First-principles data

With hybrid DFT (HSE06), we obtain for Cs3SrCr2Cl9 [C2, no. 5] a computed band gap of 2.47 eV.